Simulation summary

When Li₃Nb₇O₁₉ (P6₃/m) is calculated with r2SCANh, the calculated minimum direct band gap is 3.64 eV, the calculated band gap in the presence of spin-orbit coupling is 3.40 eV, the ρ is 4.85 g/cm^3 and the E_compound − E_competing phases is 85 meV/atom.
When In₂GeTe (I-42d) is calculated with HSE06, the calculated minimum direct band gap is 0.50 eV.
When Tl3NbO4 (P63) is calculated with r2SCANh, the calculated minimum direct band gap is 4.09 eV, the calculated band gap in the presence of spin-orbit coupling is 3.57 eV, the ρ is 6.47 g/cm^3 and the E_compound − E_competing phases is 24 meV/atom.
We ran HSE06+D3 on Sb₂OSe₂ (P4/nmm) and found that its calculated minimum direct band gap is 0.06 eV, its ρ is 6.62 g/cm^3 and its E_compound − E_competing phases is 89 meV/atom.
When Na₂BaF₄ (Pnma) (without spin polarization) is calculated with r2SCAN, the calculated minimum direct band gap is 7.19 eV.
We ran HSE06 on Ba2CuO2I (P21/m) and found that its calculated minimum direct band gap is 3.96 eV, its ρ is 4.79 g/cm^3 and its E_compound − E_competing phases is -41 meV/atom.
When wolframite InTaO4 (P2/c) is calculated with HSE06, the calculated minimum direct band gap is 5.53 eV, the ρ is 8.25 g/cm^3 and the E_compound − E_competing phases is -54 meV/atom.
When LiSnP (P63mc) is calculated with HSE06, the calculated minimum direct band gap is 2.13 eV and the calculated band gap in the presence of spin-orbit coupling is 1.10 eV.